1. a free-standing (101) film of 6 cation layers cut from tetragonal (P42/nmc) HfO2, indexed on a 3.6 × 3.6 × 5.2 Å cell, bare, doped with 2 Lu for Hf and 1 O vacancy per 45 Å² cell, dopants in the middle layers: r2SCAN+rVV10 (remark: not checked against measurements; includes the doped film's leaving its phase) solution energy (taking up bixbyite Lu2O3 and giving off monoclinic HfO2) -0.426 eV per Lu, vacuum-level step change abs(ΔE_vac(doped) − ΔE_vac(undoped)) 0.23 eV